Within r²SCAN+U, monoclinic O16P4Sb3V (#6) is found to have a NV (300 K) of 1.2e+20 cm^-3, an energy separation to the next valence band of the same spin of 0.16 eV and an absolute energy difference between the majority- and minority-spin VBMs of 0.01 eV.
Within DFT-r2SCAN, La10Sn3Sb3 (P-62m) is found to have a V/N of 34.0 A^3/atom.
triclinic C26H18Cl2N2Pd (#2) was studied in r²SCAN+rVV10, where its dNN(H–C) equals 1.08 angstrom, its dNN(N–C) equals 1.35 angstrom, its dNN(C–C) equals 1.37 angstrom, its dNN(N–Pd) equals 2.05 angstrom and its dNN(Pd–Cl) equals 2.32 angstrom.
monoclinic Ba2O6SrW (#12) was studied in DFT-r2SCAN, where its B/G equals 3.01, its longitudinal sound velocity vL equals 4.94 km/s, its transverse elastic wave velocity vt equals 2.37 km/s, its average elastic wave velocity vm equals 2.66 km/s, its θD equals 316 K and its theoretical minimum κL equals 0.85 W m⁻¹ K⁻¹.